First-principles data

crystal, symmetry, case, method, result, experiment
rhombohedral GeS, "R3m, #160", -, DFT (PBEsol), bulk modulus 54 GPa, "GeS (alpha-SnS type, Pnma): bulk modulus 40.7 GPa"
monoclinic ordered PdGe0.5Si0.5, "P2_1/m, #11", +1.5% (010) biaxial strain, DFT (PBEsol), volume 15 Å³ per atom, -